hybrid DFT (HSE06) gives monoclinic KLa₂NbO₆ (C2/m) a distance from potassium to the closest atom in its first coordination shell of 2.623 Å and a maximum distance from K to its first-shell neighbors of 3.044 Å.